DFT results

Within TM, Pd₄Co in No. 87 (non-spin-polarized) (remark: doubtful: it includes the strain energy of another functional's geometry) is found to have a relative energy (reference: run with ferromagnetic initial moments) of 752.2 meV per Co atom.
Co₃W in No. 223 (ferromagnetic (111) planes stacked antiferromagnetically) was studied in DFT (PBEsol) (remark: doubtful: the cells may differ in a second way, such as a distortion that only some of them made, so their differences needn't come from the stated change), where its relative energy (reference: run with ferromagnetic initial moments) equals -41.38 meV per Co atom.
CoScC in No. 131 (non-spin-polarized) was studied in WC (remark: doubtful: it includes the strain energy of another functional's geometry), where its relative energy (reference: run with ferromagnetic initial moments) equals 3.06 meV per Co atom.
Within MS0, CaYCo in Cmcm (no spin) (remark: doubtful: it includes the strain energy of another functional's geometry) is found to have a relative energy (reference: run with ferromagnetic initial moments) of 224.5 meV per Co atom.
Co₃Si in No. 221 (non-spin-polarized) was studied in HSE12s (remark: doubtful: it includes the strain energy of another functional's geometry), where its relative energy (reference: run with ferromagnetic initial moments) equals 1396 meV per Co atom.
Ga₂CoO₆ in No. 58 (ferromagnetic (001) planes stacked antiferromagnetically) was studied in BEEF-vdW (remark: doubtful: it includes the strain energy of another functional's geometry), where its relative energy (reference: run with ferromagnetic initial moments) equals 68.91 meV per Co atom.
Co₂La in No. 227 (non-spin-polarized) was studied in vdW-DF-C09 (remark: doubtful: it includes the strain energy of another functional's geometry), where its relative energy (reference: run with ferromagnetic initial moments) equals -0.01 meV per Co atom.
Sr2CoO3Cl in P4/nmm (no spin) was studied in r2SCAN+rVV10 (remark: doubtful: the run may have ended in a false, metastable or unconverged electronic or spin state), where its relative energy (reference: run with ferromagnetic initial moments) equals -13.63 meV per Co atom.
Within DFT (PBEsol), Al₆Co in No. 166 (ferromagnetic (0001) planes stacked antiferromagnetically) (remark: doubtful: differences from other cells or methods may come from unequal k-meshes, smearings or other settings) is found to have a relative energy (reference: run with ferromagnetic initial moments) of 22.20 meV per Co atom.
tricobalt nitride (Co₃N) in No. 182 (non-spin-polarized) was studied in WC (remark: doubtful: it includes the strain energy of another functional's geometry), where its relative energy (reference: run with ferromagnetic initial moments) equals 12.89 meV per Co atom.
PtCoLaSi₂ in No. 129 (ferromagnetic (100) planes stacked antiferromagnetically) was studied in HSE06 hybrid DFT (remark: doubtful: it includes the strain energy of another functional's geometry), where its relative energy (reference: run with ferromagnetic initial moments) equals -165.8 meV per Co atom.
CsCl-type cobalt monosilicide (ferromagnetic (111) planes stacked antiferromagnetically) was studied in r2SCAN meta-GGA (remark: doubtful: it includes the strain energy of another functional's geometry), where its relative energy (reference: run with ferromagnetic initial moments) equals 139.4 meV per Co atom.
PtCoBr₆ in No. 12 (ferromagnetic (110) planes stacked antiferromagnetically) was studied in PBEsol+SOC (remark: doubtful: it includes the strain energy of another functional's geometry), where its relative energy (reference: run with ferromagnetic initial moments) equals -7.60 meV per Co atom.
AlCo₂Si in No. 225 (ferromagnetic (110) planes stacked antiferromagnetically) was studied in WC (remark: doubtful: it includes the strain energy of another functional's geometry), where its relative energy (reference: run with ferromagnetic initial moments) equals 35.53 meV per Co atom.
Within vdW-DF2, dicobalt boride (Co₂B) in No. 70 (non-spin-polarized) (remark: doubtful: it includes the strain energy of another functional's geometry) is found to have a relative energy (reference: run with ferromagnetic initial moments) of 100.6 meV per Co atom.
Within r2SCAN meta-GGA, SnCoF₆ in No. 87 (ferromagnetic (101) planes stacked antiferromagnetically) (remark: doubtful: the cells may differ in a second way, such as a distortion that only some of them made, so their differences needn't come from the stated change) is found to have a relative energy (reference: run with ferromagnetic initial moments) of -626.4 meV per Co atom.
Al₄Co₂Sc₃ in No. 174 (non-spin-polarized) was studied in TPSS (remark: doubtful: it includes the strain energy of another functional's geometry), where its relative energy (reference: run with ferromagnetic initial moments) equals 27.53 meV per Co atom.
Within DFT-LDA, CoAg in R-3m (spins alternating (0001) planes) (remark: doubtful: it includes the strain energy of another functional's geometry) is found to have a relative energy (reference: run with ferromagnetic initial moments) of 35.71 meV per Co atom.